Simulation summary

According to derived from AMSET without the carriers' screening of phonons (r2SCAN's bands fitted to HSE06's, with spin-orbit coupling), and from the phonons' Boltzmann equation (r2SCAN), Cu2Al2TeSe3 [C2] has a peak figure of merit with electrons at 900 K for the lattice scaled from 300 K of 0.379. At the derived from AMSET without the carriers' screening of phonons (r2SCAN's bands fitted to HSE06's, with spin-orbit coupling), and from the phonons' Boltzmann equation (r2SCAN+rVV10) level, MgSnB$_{2}$O$_{6}$ [R-3] shows a peak figure of merit with electrons at 900 K for the lattice scaled from 300 K of 0.0312. According to derived from AMSET without the carriers' screening of phonons (r2SCAN's bands fitted to HSE06's, with spin-orbit coupling), and from the phonons' Boltzmann equation (r2SCAN), ordered Cd$_{0.8}$Zn$_{0.2}$Se [R3m] has a peak figure of merit with electrons at 900 K for the lattice scaled from 300 K of 0.298. According to derived from AMSET without the carriers' screening of phonons (r2SCAN's bands fitted to HSE06's, with spin-orbit coupling), and from the phonons' Boltzmann equation (r2SCAN+rVV10), Be$_{4}$CdTe$_{5}$ [I-4] (temperature: 900, bands: hse06, carriers: electrons, doping: 19) has a peak figure of merit with electrons at 900 K for the lattice scaled from 300 K of 0.549. At the derived from AMSET without the carriers' screening of phonons (r2SCAN's bands fitted to HSE06's, with spin-orbit coupling), and from the phonons' Boltzmann equation (r2SCAN) level, PbMg$_{2}$GeP$_{4}$ [I-4] shows a peak figure of merit with electrons at 900 K for the lattice scaled from 300 K of 0.323. According to derived from AMSET without the carriers' screening of phonons (r2SCAN's bands fitted to HSE06's, with spin-orbit coupling), and from the phonons' Boltzmann equation (r2SCAN), SnZrO$_{4}$ [P2/c] (temperature: 300) has a peak figure of merit with electrons at 900 K for the lattice scaled from 300 K of 0.115. At the derived from AMSET without the carriers' screening of phonons (r2SCAN's bands fitted to HSE06's, with spin-orbit coupling), and from the phonons' Boltzmann equation (r2SCAN+rVV10) level, YTlTe$_{2}$ [R-3m] shows a peak figure of merit with electrons at 900 K for the lattice scaled from 300 K of 1.91. At the derived from AMSET without the carriers' screening of phonons (r2SCAN's bands fitted to HSE06's, with spin-orbit coupling), and from the phonons' Boltzmann equation (r2SCAN) level, CdGeN$_{2}$ (cadmium germanium nitride) [Pna2$_{1}$] shows a peak figure of merit with electrons at 900 K for the lattice scaled from 300 K of 0.0492.